Simulation summary

Q: What does r2SCAN+rVV10 give for lithium permanganate (LiMnO4) [P2_1/c] (spin polarization neglected)?
A: The ρ is 3.00 g/cm3 and the atomization energy per atom is 4.27 eV atom⁻¹.

Task: estimate the r2SCAN+rVV10 result for Ag3 S1 Te1 [P-1].
Answer: ρ 7.36 g/cm3, ΔE vs. competing phases 57 meV/atom, atomization energy per atom 3.05 eV atom⁻¹ and density of states at the Fermi level 0.33 per eV per atom

Task: estimate the r²SCAN result for Ca1 O4 Sr1 [P4/mmm].
Answer: ρ 4.08 g/cm3, ΔE vs. competing phases 77 meV/atom and atomization energy per atom 4.59 eV atom⁻¹

Task: estimate the r²SCAN result for Ga1 Mg2 N4 Sb1 [Pmn2_1].
Answer: ρ 4.79 g/cm3, ΔE vs. competing phases 0 meV/atom and atomization energy per atom 4.06 eV atom⁻¹

Q: What does r²SCAN give for C2 Hf1 Zr3 [R-3m]?
A: The ρ is 7.72 g/cm3, the ΔE vs. competing phases is 32 meV/atom, the atomization energy per atom is 7.16 eV atom⁻¹ and the density of states at the Fermi level is 0.53 per eV per atom.

Q: What does r²SCAN give for As1 S5 Sc6 [C2/m]?
A: The ρ is 3.85 g/cm3, the ΔE vs. competing phases is 12 meV/atom, the atomization energy per atom is 5.51 eV atom⁻¹ and the density of states at the Fermi level is 0.50 per eV per atom.

Q: What does r²SCAN give for Fe6Ga [C2/m]?
A: The ρ is 8.04 g/cm3, the ΔE vs. competing phases is 1 meV/atom, the atomization energy per atom is 4.48 eV atom⁻¹ and the density of states at the Fermi level is 0.51 per eV per atom.

Task: estimate the r²SCAN result for B1 K1 Na2 O3 [Pmmn].
Answer: ρ 2.58 g/cm3, ΔE vs. competing phases -20 meV/atom and atomization energy per atom 4.68 eV atom⁻¹

Task: estimate the r²SCAN result for Ge1 Sc2 Te4 [C2/m].
Answer: ρ 5.33 g/cm3, ΔE vs. competing phases 49 meV/atom and atomization energy per atom 4.00 eV atom⁻¹

As measured, SrH2 (Pnma) has a density of 3.27 g/cm³ (distorted PbCl2 type) and a cohesive energy of 2.69 eV per atom.
Q: What does r2SCAN+rVV10 give for cotunnite-type strontium hydride [Pnma]?
A: The ρ is 3.39 g/cm3, the ΔE vs. competing phases is -594 meV/atom and the atomization energy per atom is 2.89 eV atom⁻¹.

Q: What does r2SCAN+rVV10 give for Cs4InI5 [I4]?
A: The ρ is 4.00 g/cm3, the ΔE vs. competing phases is 56 meV/atom and the atomization energy per atom is 2.79 eV atom⁻¹.

Q: What does r2SCAN+rVV10 give for K2Te3 [Pnma]?
A: The ρ is 4.16 g/cm3, the ΔE vs. competing phases is -29 meV/atom and the atomization energy per atom is 2.73 eV atom⁻¹.

Task: estimate the r2SCAN+U result for ScV2O6 [Cm].
Answer: ρ 3.99 g/cm3 and ΔE vs. competing phases 54 meV/atom

In the lab, Sn1 Sr2 (Pnma) shows a density of 4.29 g/cm³ (NiSiTi type, X-ray diffraction).
Q: What does r²SCAN give for Sn1 Sr2 [Pnma]?
A: The ρ is 4.25 g/cm3, the ΔE vs. competing phases is -65 meV/atom and the atomization energy per atom is 3.02 eV atom⁻¹.

Task: estimate the r²SCAN result for Fe2 Ga1 Y1 [Pmma].
Answer: ρ 6.55 g/cm3, ΔE vs. competing phases 87 meV/atom, atomization energy per atom 4.37 eV atom⁻¹ and density of states at the Fermi level 0.53 per eV per atom

Q: What does r²SCAN give for Fe3 Zn4 [P6_3/m]?
A: The ρ is 7.96 g/cm3, the ΔE vs. competing phases is 33 meV/atom, the atomization energy per atom is 2.83 eV atom⁻¹ and the density of states at the Fermi level is 0.35 per eV per atom.